DFT results

1. CuAu-ordered GaAlAs<sub>2</sub> [P-4m2, no. 115], C-for-Al substitution, alloy with an ordered atomic arrangement: hybrid DFT (HSE06) closest carbon–arsenic distance, charge state +1 2.09 angstrom, displacement of C from the lattice site in charge state +1 0.01 angstrom, closest carbon–arsenic distance, charge state 0 2.14 angstrom, displacement of C from the lattice site in charge state 0 0.01 angstrom, closest carbon–arsenic distance, charge state -1 1.99 angstrom, displacement of C from the lattice site in charge state -1 1.14 angstrom